Simulation summary

amorphous indium-zinc oxide (5:1 In:Zn), O atom (bonded to 4 In; 3.49 Å from the defect) at an O vacancy holding one H (charge +1; as H on metal; the missing O was bonded to 3 In and 1 Zn; nearest metals In at 2.1 Å, In at 2.2 Å, In at 2.6 Å, Zn at 3.3 Å and In at 3.4 Å) by LAK on r2SCAN geometries (remark: such values missed their lab check; a learned potential made the glass) -> C_Q (e²qQ/h) of ¹⁷O 1.66 MHz